DFT results

With DFT-r2SCAN, we obtain for Zr₂AlO in P6₃/mmc (lattice fixed to that of Ti₂AlO) a bulk modulus of 331 GPa.
With MACE-MPA-0 (machine-learned potential), we obtain for BaCuTeO₆ in P312 a volume of 15.3 Å³/atom.
Calculations on ScLaSe₃ in P2₁/m with DFT (LDA) yield a formation energy of -1.83 eV/atom.
With HSE06+D3(BJ), we obtain for C9H7P3 in P-1 (on the lattice of C9H7As3) a theoretical band gap of 1.59 eV.
Calculations on Fe₃CoPd₄ in P4/mmm with EAM (force field) yield a bulk modulus of 179 GPa.
Calculations on YNi₂Ge₂ in I4/mmm with vdW-DF-cx yield a volume of 15.9 Å³/atom.
With DFT-PBEsol, we obtain for Mn₃Co₂IrSi₆ in C2/m an elastic Debye temperature of 529.7 K.
With DFT-r2SCAN, we obtain for Hf₂ZrTiSi₄ in Pm ([100] axis strained uniaxially by -4.5%) a volume of 16.2 Å³/atom.
Calculations on HfTiNi2Cu2In2 in I-4 with BLYP yield a theoretical band gap of 0.00 eV.
Calculations on In₄BP₂Sb₃ in C2 with DFT-PBEsol yield a density of 6.737 g/cm³, a mean distance to the nearest neighbour of 2.670 Å, a lattice constant a of 3.127 Å, a lattice constant b of 39.84 Å, a lattice constant c of 3.873 Å and a β of the conventional cell of 113.6 °.
Calculations on KLuTe2 in P63/mmc with DFT-r2SCAN yield a mean electron effective mass of 0.47 m_e.
Calculations on Co₄Ag₃ in I4/mmm with DFT-PBEsol yield a density of 10.04 g/cm³, a mean distance to the nearest neighbour of 2.492 Å, a lattice constant a of 2.707 Å, a lattice constant c of 25.23 Å and a mean distance from the Co site to its 12 nearest neighbours of 2.589 Å.